Simulation summary

According to r²SCAN+rVV10, Be and Hf co-doped wurtzite GaN (8.33% and 8.33% of cation sites, respectively) (no applied stress, one SQS realization with cell contents Ga40Be4Hf4N48, uniformly poled (one domain)) (remark: not checked against measurements) has an elastic constant C11 of 337 GPa, an elastic constant C12 of 134 GPa, an elastic constant C13 of 109 GPa, an elastic constant C33 of 350 GPa and an elastic constant C44 of 89 GPa. At the DFT (PBEsol) level, the band of the skeletal bend at N bonded to two C and Hf (mixed with the skeletal bend at Hf bonded to two N and two O; one mode per cell) at the reacting site before the step O-H* + (O)2Hf(NEtMe)2* → (O)3Hf(NEtMe)* + HNEtMe (earlier: Hf(NEtMe)4 binds at O-H and loses NEtMe as HNEtMe, then the grafted group loses NEtMe as HNEtMe to another O-H) on amorphous SiO2 with 4.1 OH per nm² (1.5 nm² cell) (remark: not checked against measurements; one small patch, and a learned potential made the glass; rough, from few k-points) shows an infrared intensity (per cell, summed over both in-plane directions) of 3.9 km/mol. At the r2SCAN meta-GGA level, an O atom (bonded to 1 In and 3 Zn; 2.85 Å from the defect) at an O vacancy with one H 2.1 Å away (charge -1; as H on metal; the missing O was bonded to 2 In and 1 Ga; the metals nearest to the vacant site are Ga at 1.5 Å, In at 1.7 Å, In at 2.3 Å, Ga at 3.8 Å and In at 3.9 Å) in amorphous In-Ga-Zn oxide (In:Ga:Zn = 2:1:1) (remark: such values missed their lab check; a learned potential made the glass; metals trap two of the electrons, and in HSE06 such forms are almost never as stable as charge +1) shows a quadrupole coupling C_Q of ¹⁷O of 3.58 MHz and a field-gradient asymmetry η of 0.75. According to PBEsol ΔSCF on r²SCAN+rVV10 geometries, an F atom (bonded to 3 Hf of the surface) of reacted ClF3 (split into ClF (on O) and 2 × F (on Hf)) on clean monoclinic HfO2(-111) surface (adsorption density 0.76 nm⁻²) (remark: not checked against measurements; other products may be lower) has a core-level F 1s binding-energy shift (relative to F bonded to Cl in gaseous ClF3, a mean over 3 such atoms) of -2.48 eV. According to PBE0-D3(BJ)/SMD//B3LYP-D4, HF2⁻-mediated Si–N bond breaking in the SiF3-NHSiH3 cluster model of silicon nitride in water (1 M etchant, 4 more waters treated explicitly, associative channel) (remark: this method missed its lab check; in ωB97M-V/SMD it lies below a neighboring minimum, so is no barrier from that side) has a Gibbs energy of the first transition state relative to the separated reactants (Si-F forms and H transfer, 25 °C) of 28.4 kJ/mol, a Gibbs energy of the second transition state relative to the separated reactants (H transfer, 25 °C) of -3.4 kJ/mol and a Gibbs energy of the third transition state relative to the separated reactants (Si-O forms, 25 °C) of -5.3 kJ/mol. At the r²SCAN+rVV10//rev-vdW-DF2 level, Al(CH3)2Cl* → Al(CH3)Cl* + CH3* on Al-terminated Al3Ta(110) with 8.6 CH3 nm⁻² preadsorbed (surface cell area 1.4 nm²) (remark: the same calculation in rev-vdW-DF2 missed its lab check on clean surfaces' barriers; the layer has a lower arrangement that the search missed; the layer rearranges into a higher form than its reference, and a lower one may exist; the clean surface was searched harder than the layer; it binds differently on the clean surface; the clean surface's value is doubtful) shows an energy of the transition state less that on the clean surface, both relative to the gas of 3.39 eV. According to r²SCAN with half a core hole, an O atom (of a hydroxyl; neighbours Ga at 1.87 Å (which has 5 O), In at 2.19 Å (6 O); H at 1.040 Å; 1.04 Å from the defect) at interstitial H (charge +1; as a hydroxyl; nearest metals Ga at 2.3 Å, Ga at 2.5 Å, In at 2.5 Å, Ga at 2.6 Å and Ga at 3.0 Å) in amorphous indium-gallium oxide (1:5 In:Ga) (remark: such values missed their lab check; a learned potential made the glass) has a shift of the onset of the O K-edge absorption (relative to the same atom without the defect) of 0.58 eV and a shift of the centroid of the O K-edge absorption (relative to the same atom without the defect) of 1.35 eV. According to r2SCAN meta-GGA, interstitial O in a non-crystalline In-Ga-Zn mixed oxide (In:Ga:Zn = 3:2:1 by moles of metal) (site whose relaxed q = 0 state is a peroxy group, bonds in Å: first O to Ga 1.88 and In 2.26, second O to In 2.10 and 2.24) (remark: a learned potential made the glass; not checked against measurements, and a related check on crystals missed; the RPA puts such levels lower in energy; one site in one model) has a transition level below conduction band (0/-2) of 0.77 eV.